the H-decorated O vacancy close to the interface of Al2O3 on Si(001) (0.2 Å into the amorphous Al2O3 from interface 1, the upper (001) face of Si against Al2O3) was studied in HSE06 (remark: one site in one model; a metastable level; this method missed its lab check), where its trap energy E_T − E_V for the +1/0 transition, referenced to the Si valence band equals 1.07 eV.
Bi_5/α-Al2O3(0001) (clean surface) (unreacted adsorbed state) was studied in r2SCAN+rVV10 (remark: this method missed its lab check; the flat form isn't level), where its energy of the heaped or upright form less the flat-lying form equals -0.04 eV.
Within RPBE-D3//r2SCAN+rVV10, H2O adsorbed on α-quartz SiO2(0001) with 9.7 F per nm² (coverage 0.70 per nm², intact) (remark: not checked against measurements) is found to have an adsorption energy (negative if bound) of -0.21 eV.
w-GaN:Gd with Gd at 25% of cation sites (zero stress, one Ga36Gd12N48 SQS supercell, coherent switching path through the planar layered-hexagonal structure) was studied in r2SCAN+rVV10 (remark: not checked against measurements), where its energy barrier for polarization reversal equals 335.8 meV per formula unit and its end-point energy difference of the switching path (final minus initial) at fixed dopant arrangement equals 10.4 meV per formula unit.
Within HSE06+rVV10 on r2SCAN+rVV10 geometries, one Pd atom on free-standing monolayer h-BN with a six-atom hole (one ring) whose 6 rim atoms each carry one H (remark: the same calculation in r2SCAN+rVV10 missed its lab check) is found to have a binding energy at the global-minimum site with respect to the free atom, positive if bound of 1.16 eV, a saddle-point energy for permeation relative to the free atom of -1.13 eV, an energy relative to an adatom on the pristine sheet at its deepest site of -0.17 eV and an energy of the penetration transition state referenced to the adatom on the pristine sheet of -0.14 eV.
Within r2SCAN-D4//ωB97X-D3(BJ), the gas-phase dissociative electron attachment e⁻ + CH2FCH=CH2 → C2H3⁻ + CH2F (parent molecule: 3-fluoropropene) (remark: not checked against measurements) is found to have a thermochemical onset at 0 K of 3.52 eV.
the gas-phase dissociative ionization e⁻ + MgCl(NMe2) → MgCl + NMe2⁺ + 2 e⁻ was studied in ωB97M-V//ωB97X-D3(BJ) (remark: not checked against measurements; a ground state's spin is unsure; the ion is taken intact, though it has a lower isomer), where its thermochemical onset at 0 K equals 11.70 eV.
Within r2SCAN on HSE06 geometries, a Zn-on-In antisite in GaInO4Zn (space group P2/m) (Ga and Zn ordered in rows, charge +1, spin 1, on the In site with 6 O at a mean 2.19 Å, about Cs symmetry) is found to have a sum of Ga atomic spin populations of -0.01 electrons, a sum of In atomic spin populations of -0.02 electrons, a sum of O atomic spin populations of 1.78 electrons and a sum of Zn atomic spin populations of 0.25 electrons.